Calculated properties

Compound, Space group, System, Functional, Remark, Formation enthalpy [eV]
MgPb6S7, P-1, "neutral S vacancy (site 2 of 4), 28-atom cell, from the pure elements", r2SCAN+SOC, doubtful: it includes the strain energy of another functional's geometry, 2.1